Calculations on a (112)-oriented TiN surface (#225) (unreconstructed stepped surface with N-terminated (111) terraces, edge termination ranked second in stability by PBEsol at midpoint chemical potentials, minimum coordination number 3 (on Ti), N-deficient by 1.3 atoms per period vs. bulk and terraces) with LDA on rescaled PBEsol geometries (remark: not checked against measurements) yield a surface formation energy (chemical potentials midway between the pure elements' limits) of 3.49 J/m^2. With LDA on r2SCAN+rVV10 geometries, we obtain for a Pca2_1 HfO2 (111) slab in vacuum (3 cation layers) (polar along c, added OH⁻/H⁺ ion pairs at 1 per 45 Å² cell, anion on the positive face and cation on the negative) (remark: not checked against measurements) a surface formation energy (mean of both faces, relative to the crystal and free H2O at 0 K) of 1.18 J/m^2, a formation energy relative to monoclinic P21/c bulk and gas-phase H2O at 0 K of 597.5 meV per cation, a polymorph energy of the bulk from which the slab was cut, measured from the monoclinic (P21/c) bulk of 48.6 meV per cation and a formation energy per pair of surface charges from the clean film and H2O (negative when energetically favoured) of -2.318 eV. Calculations on a (11-26)-oriented Co surface (#194) (miscut from (0001), without reconstruction) with RPBE on rescaled PBEsol geometries (remark: not checked against measurements) yield a surface formation energy of 2.28 J/m^2. Experiment gives Co (phase not stated) a mean surface energy of 2.282 J/m² (high temperature, printed temperature unit doubtful). With PBEsol, we obtain for a (401)-oriented RuAl surface (#221) (unreconstructed, vicinal to Al-ended (100), lowest-energy edge termination in PBEsol at midway chemical potentials, whose least coordinated atom is Al with 6 neighbours, with 0.5 more Al atoms per period than the crystal and its terraces would have) (remark: not checked against measurements) a surface formation energy (chemical potentials midway between the pure elements' limits) of 1.75 J/m^2. Calculations on the 10-cation-layer free-standing (11-20) slab of hexagonal wurtzite AlN (P63mc) (3 H2O adsorbed on each surface per 27 Å² cell) with PBEsol on r2SCAN+rVV10 geometries (remark: the same calculation in r2SCAN+rVV10 missed its lab check) yield a surface formation energy (mean of both faces, relative to the crystal and free H2O at 0 K) of -2.17 J/m^2 and a binding energy per adsorbed H2O relative to the pristine film (negative for favorable binding) of -2.561 eV. With HSE06 on r2SCAN+rVV10 geometries, we obtain for a substrate-free ZrO2 film 6 cation layers thick, cut parallel to the (001) plane of the monoclinic P21/c crystal (2 O_ads (peroxide)/27 Å² on each face) (remark: not checked against measurements) a surface formation energy (mean of both faces, relative to the crystal and free O2 at 0 K) of 1.98 J/m^2, a formation energy relative to monoclinic P21/c bulk and gas-phase O2 at 0 K of 552.1 meV per cation, a reaction energy per O added to the bare film as a peroxide from O2 (negative if favourable) of 0.420 eV, a magnitude of the vacuum-level offset between the two faces of 0.00 eV and an ionisation energy change ΔIE from the bare film (bulk band-edge reference, two-face average) of 1.31 eV. With r2SCAN+rVV10, we obtain for a substrate-free alpha-Ga2O3 film (R-3c corundum) with (0001) orientation and 6 layers of cations (clean slab, indexed to a 5.0 × 5.0 × 13.4 Å bulk cell) (remark: not checked against measurements) a surface formation energy (mean of both faces) of 1.50 J/m^2, an energy relative to the bulk β (C2/m) phase of 335.7 meV per cation, an energy of the crystal that it was cut from relative to the bulk β (C2/m) phase of -1.3 meV per cation and a magnitude of the vacuum-level offset between the two faces of 0.01 eV. Calculations on a (012)-oriented Ni2Si surface (#62) (outer planes as cut: Ni/Ni/Ni/Ni at depths of 0.0/0.1/0.5/0.6 Å, axes: 5.0 × 3.7 × 7.0 Å) with RPBE//rev-vdW-DF2 (remark: not checked against measurements) yield a surface formation energy (at mid-range chemical potentials) of 2.00 J/m^2. Calculations on a Pca2_1 Hf0.5Zr0.5O2 (110) slab in vacuum (4 cation layers) (adsorbate-free, polar along c, Hf and Zr ordered in alternate layers) with one-shot HSE06 on r2SCAN+rVV10 orbitals and geometries (remark: not checked against measurements) yield a surface formation energy (mean of both faces) of 1.51 J/m^2, an energy difference E − Em (m: bulk monoclinic P21/c phase) of 936.0 meV per cation and a polymorph energy of the bulk from which the slab was cut, measured from the monoclinic (P21/c) bulk of 66.7 meV per cation. Calculations on the 6-cation-layer free-standing (10-10) slab of hexagonal wurtzite ZnO (P63mc) (2×1 supercell, 1 H2O adsorbed on each surface per 34 Å² cell) with LDA on r2SCAN+rVV10 geometries (remark: the same calculation in r2SCAN+rVV10 missed its lab check) yield a surface formation energy (mean of both faces, relative to the crystal and free H2O at 0 K) of 0.41 J/m^2 and a binding energy per adsorbed H2O relative to the pristine film (negative for favorable binding) of -1.518 eV. With LDA on r2SCAN+rVV10 geometries, we obtain for the 10-cation-layer free-standing (0001) slab of hexagonal wurtzite GaN (P63mc) (2×2 slab, F⁻ on the positive side and H⁺ on the negative side, each at a coverage of 3 per 35 Å²) (remark: not checked against measurements) a surface formation energy (mean of both faces, relative to the crystal and free HF at 0 K) of 0.13 J/m^2, an E − E(bulk P63mc wurtzite + free HF) at 0 K of 14.0 meV per cation and a formation energy per pair of surface charges from the clean film and HF (negative when energetically favoured) of -4.606 eV. Calculations on a (101)-oriented ZrAl3 surface (#139) (outer planes as cut: Al/Al/Al/Al at depths of 0.0/0.5/1.0/1.5 Å, number 2 by rising energy of 2 such terminations, which differ deeper down, axes: 4.0 × 4.0 × 17.3 Å) with r2SCAN+rVV10//rev-vdW-DF2 (remark: not checked against measurements) yield a surface formation energy (at mid-range chemical potentials) of 1.92 J/m^2. With RPBE//rev-vdW-DF2, we obtain for a (001)-oriented Rh2Si surface (#62) (outer planes as cut: Si/Rh/Rh/Si at depths of 0.0/0.7/1.5/2.1 Å, axes: 5.5 × 3.9 × 7.4 Å) (remark: not checked against measurements) a surface formation energy (at mid-range chemical potentials) of 2.11 J/m^2. With PBEsol on r2SCAN+rVV10 geometries, we obtain for I41/amd TiO2 (anatase) as a freestanding (100) slab 4 cation layers thick (pristine surface) (remark: not checked against measurements) a surface formation energy (mean of both faces) of 0.63 J/m^2 and a magnitude of the vacuum-level offset between the two faces of 0.00 eV. With RPBE//rev-vdW-DF2, we obtain for a (110)-oriented Mo5Si3 surface (#140) (outer planes as cut: Mo2Si2/Mo2/Si/Mo2 at depths of 0.0/1.4/2.3/2.4 Å, axes: 9.7 × 9.7 × 4.9 Å) (remark: not checked against measurements) a surface formation energy (at mid-range chemical potentials) of 2.28 J/m^2. Calculations on a free-standing fluorite (Fm-3m) CeO2(110) slab with 8 cation layers (pristine surface) with LDA on r2SCAN+rVV10 geometries (remark: not checked against measurements) yield a surface formation energy (mean of both faces) of 1.34 J/m^2, an energy relative to the bulk cubic (fluorite, Fm-3m) phase of 435.8 meV per cation and a magnitude of the vacuum-level offset between the two faces of 0.00 eV.